Simulation summary

According to DFT-r2SCAN, BiBrSn2 [Amm2, No. 38] (under 1.5 GPa pressure) has a density of states within about 0.2 eV of the Fermi energy of 0.404 states/eV per atom and a Fermi velocity averaged over the Fermi surface of 6.821 10⁵ m/s. According to DFT-PBEsol, Li3Ni3O8Te [R-3m, No. 166] has a net magnetization of 0.33 Bohr magnetons per atom.